Ga4As3P (space group P-43m) by SCAN => mixing energy relative to GaP and GaAs in the F-43m structure 6.061 meV per atom
CuAu-ordered Ga2AsP (space group P-4m2) by SCAN => mixing energy relative to GaP and GaAs in the F-43m structure 8.628 meV per atom